ZnHg3S2TeSe in Imm2
functional: Stillinger-Weber (force field)
ΘD (elastic): 193.2 K

Fe2Ir5Ni2 in C2/m
functional: PET-OMat-S (machine-learned potential)
remark: not the ground state
E_form: 0.00 eV atom⁻¹